With r2SCAN meta-GGA, we obtain for the (11-20) face of BaZnGe [P63/mmc] (6.6 Å thick) a surface energy of 0.8 J/m².
With r2SCAN+SOC, we obtain for the (11-20) face of CdZn4Se4Te [R3m] (8.2 Å thick) (remark: doubtful: it includes the strain energy of another functional's geometry) a surface energy of 0.3 J/m².
With HSE03, we obtain for the (0 1 0) face of V9Cu [Cmmm] (7.9 Å thick) (remark: doubtful: it includes the strain energy of another functional's geometry) a surface energy of 2.5 J/m².
With r2SCAN+SOC, we obtain for the (001) surface of CaYAgS3 [P21/m] (8.8 Å film) (remark: doubtful: it includes the strain energy of another functional's geometry) a surface energy of 0.5 J/m².
With HSE06 hybrid DFT, we obtain for the (0 0 1) face of CsTlF2 [C2/m] (16.2 Å thick) a surface energy of 0.1 J/m².
Calculations on the (0 0 1) face of foordite (tin niobate) (11.1 Å thick) with r2SCAN meta-GGA yield a surface energy of 0.8 J/m².
With r2SCAN+rVV10, we obtain for the (110) surface of RbKMnF6 [F-43m] (5.9 Å film) (remark: doubtful: it includes the strain energy of another functional's geometry) a surface energy of 0.2 J/m².
With r2SCAN meta-GGA, we obtain for the (11-20) face of Cd4HgSe5 [R3m] (8.6 Å thick) a surface energy of 0.3 J/m².